Calculated properties

When monoclinic O8ScTa2Y (Cm) is calculated with DFT-r2SCAN (remark: doubtful), the CBM effective mass is 1.96 mₑ.
We ran PBE+D3(BJ) on trigonal Cd3Se4Zn (P3m1) (-1.5% biaxial strain in the (0001) plane) and found that its CBM effective mass is 0.07 mₑ.
When pseudobrookite-type MgO5Ti2 is calculated with DFT-PBE (remark: doubtful), the CBM effective mass is 1.76 mₑ.
We ran DFT-r2SCAN on tetragonal Ba3S7Zr2 (I4/mmm) and found that its CBM effective mass is 0.27 mₑ.
When trigonal Bi3GeSbTe7 (P3m1) is calculated with r²SCAN+rVV10, the CBM effective mass is 0.15 mₑ.
When tetragonal HfO6Sr2Ti (P4/mmm) is calculated with DFT-PBEsol, the CBM effective mass is 0.61 mₑ.
We ran DFT-r2SCAN on InAlSb2 (P3m1) (+1% uniaxial strain along [11-20]) and found that its CBM effective mass is 0.11 mₑ.
We ran DFT-r2SCAN on tetragonal HfO8TiZr2 (I-42m) (+1.5% uniaxial strain along [001], other dimensions held) and found that its CBM effective mass is 2.98 mₑ.
When KSrCO3F (P-6m2) (-2% biaxial strain in the (0001) plane) is calculated with GLLB-SC, the CBM effective mass is 0.65 mₑ.
When ZnSiS3 (R3c) is calculated with RPBE, the CBM effective mass is 0.16 mₑ.
Experimentally, unstrained O2Ti (anatase, I41/amd) has an electron mass of 1 m_e (single crystal). When O2Ti-B (+1.6% biaxial strain in the (001) plane) is calculated with GFN1-xTB (tight binding) (remark: doubtful), the CBM effective mass is 2.66 mₑ.
When cubic Cl3CsGe (Pm-3m) (on the lattice of CsGeBr3) is calculated with DFT-r2SCAN, the CBM effective mass is 0.25 mₑ.
We ran LDA (VWN) on α-OPb and found that its CBM effective mass is 0.31 mₑ.
When hexagonal CFNaO3Zn (P-6m2) (at 2 GPa) is calculated with DFT (LDA), the CBM effective mass is 0.43 mₑ.
When tetragonal LaNbO6Sr2 (I4/m) is calculated with revTPSS, the CBM effective mass is 0.91 mₑ.
When rhombohedral InO4ScZn (R3m) (+0.75% biaxial strain in the (11-20) plane) is calculated with DFT-PBEsol, the CBM effective mass is 0.25 mₑ.
When rhombohedral O3SiZn (R32) (+3.6% uniaxial strain along [0001]) is calculated with DFT-PBE, the CBM effective mass is 0.29 mₑ.
We ran DFT-PBE on monoclinic Al2Ga3InP6 (Pm) (+1% uniaxial strain along [010]) (remark: doubtful) and found that its CBM effective mass is 0.21 mₑ.
We ran DFT-PBEsol on Sc2MgCdAl2O8 (Pm) (on the lattice of Sc2MgCdGa2O8) and found that its CBM effective mass is 0.43 mₑ.
When Na2H6SeSO10 (P1) is calculated with rev-vdW-DF2, the CBM effective mass is 0.85 mₑ.
When orthorhombic Cl2F2Ti (Cmmm) (-0.5% biaxial strain in the (010) plane) is calculated with DFT-r2SCAN (remark: doubtful), the CBM effective mass is 1.46 mₑ.
We ran DFT-PBEsol on Zn2InAlO5 (P63/mmc) and found that its CBM effective mass is 0.25 mₑ.
When Mg4SnSiO8 (F-43m) (+3% biaxial strain in the (001) plane) is calculated with DFT-PBE, the CBM effective mass is 0.31 mₑ.
We ran DFT (LDA) on RbCdF3 (Pm-3m) and found that its CBM effective mass is 0.42 mₑ.